DFT results

Compound; Symmetry; System; Method; Remark; Result
ordered Ta0.2Nb0.8; I4/m; -; DFT-PBEsol; -; electronic density of states near the Fermi level (within about 0.4 eV) 1.382 states/eV per atom
MgY2Ag5; I4/mmm; neutral Ag_{Mg}, 32-atom cell; r²SCAN+D3(BJ); -; electronic density of states near the Fermi level (within about 0.4 eV) 0.484 states/eV per atom
ordered SrTa0.5Nb0.5O3; Fm-3m; -; HSEsol; -; electronic density of states near the Fermi level (within about 0.4 eV) 0.219 states/eV per atom
FePd3; P6_3/mmc; neutral Fe_{Pd}, 24-atom cell; HISS; doubtful: the cells may be in different spin or electronic states, so their differences needn't come from the stated change; "electronic density of states near the Fermi level (within about 0.4 eV) 0.323 states/eV per atom; spin polarization near the Fermi level -34.53 %; M_tot per cell 26.99 μB; largest on-site spin moment 3.660 μB"